With EAM (force field), we obtain for WMo2Co2 [I4mm, no. 107] (remark: without LO-TO splitting) an ω_max(Γ) of 232 1/cm.